DFT results

sapphire (Al2O3), Cr_Al center, charge +1, spin 1, about C1 symmetry, nucleus: O with 1 Cr at 1.85 Å and 3 Al at 1.89 to 2.03 Å, 1.85 Å from the atom with the most spin by HSE06 -> p-orbital spin population in the atom's PAW sphere -0.006 electrons
m-O2Zr, H_i-Si_Zr complex, charge 0, spin 1/2, about C1 symmetry, nucleus: O with 1 Si at 1.66 Å and 2 Zr at 2.15 to 2.20 Å, 1.66 Å from the atom with the most spin by HSE06 (remark: this charge is never the stable one) -> p-orbital spin population in the atom's PAW sphere 0.060 electrons